Simulation summary

| Compound | Space group | Functional | Plasma frequency along the a axis [eV] | Plasma frequency along the b axis [eV] | Plasma frequency for light polarized along c [eV] | Average in-plane plasma frequency (r2SCAN) [eV] |
|---|---|---|---|---|---|---|
| LiNdTe5Se | P2_1/m | r2SCAN | 5.50 | 5.14 | 0.31 | 5.33 |